Calculated properties

1. HfF4(100), reaction Hf(acac)2* + F* + Sn(acac)2(g) → Hf(acac)3* + SnF(acac)(g) at a top Hf atom (originally bonded to 6 F), in-plane supercell area: 1.52 nm2: RPBE//r2SCAN+rVV10 (remark: not checked against measurements; a state may be metastable) reaction energy of the ligand uptake step 1.86 eV
2. bare (0001) surface of α-Al2O3, reaction Al(Me2amd)* + H(Me2amd)(g) → Al(Me2amd)2* + H* (on O) (Me2amd = N,N'-dimethylacetamidinate) at a top Al atom (originally bonded to 3 O), in-plane supercell area: 1.37 nm2: RPBE//r2SCAN+rVV10 (remark: not checked against measurements; a state may be metastable) reaction energy of the ligand uptake step -1.21 eV
3. α-AlF3(01-12) with one added AlF3 unit, reaction Al* + TMEDA(g) → Al(TMEDA)* (TMEDA = tetramethylethylenediamine) at the added Al atom (originally bonded to 5 F), 1.92 nm² cell: RPBE//r2SCAN+rVV10 (remark: not checked against measurements) reaction energy of the ligand uptake step -1.43 eV
4. chlorinated (-111)-oriented slab of monoclinic HfO2 with 9.2 × 10¹⁴ chlorine atoms per cm², reaction Hf* + en(g) → Hf(en)* (en = ethylenediamine) at a top Hf atom (originally bonded to 4 O and 3 Cl), in-plane supercell area: 1.31 nm2: rev-vdW-DF2//r2SCAN+rVV10 (remark: not checked against measurements; includes the strain of a crowded layer; may include a rearrangement of the surface) reaction energy of the ligand uptake step -2.54 eV